Calculated properties

## first intermediate in the aqueous cleavage of the W-N bond of WO2(OH)-NHWO2OH (a cluster model of the oxidised surface of a nitride of W) by HO2⁻ (keeping its O-O bond), 3 further explicit waters, etchant at 1 mol/L, a path on which the metal first binds the new group; at this point: with the bond whole and a new group other than water on the metal
ωB97M-V/SMD//B3LYP-D4 results
WBI(W–N_leaving): 0.65
q_IAO(central W): 2.00 e
IAO partial charge of the leaving nitrogen atom: -0.98 e